DFT results

Sr4SbP2 (I-42d), neutral Xe interstitial, 28-atom cell, from the pure elements; rMS-RPBEl (remark: doubtful: it includes the strain energy of another functional's geometry); defect formation energy 1.51 eV
Al3Rh2Hf3 (P-62m), H_{i}×, vs. pure elements, 24 atoms/cell; PET-OMAD-S (machine-learned potential); defect formation energy -0.13 eV